Within r²SCANh, FrKScAgCl6 (space group F-43m, No. 216) (remark: doubtful: the cell and its end members may not have kept one structure) is found to have an energy of mixing from Fr2ScAgCl6 and K2ScAgCl6 in the Fm-3m structure of 2.859 meV/atom.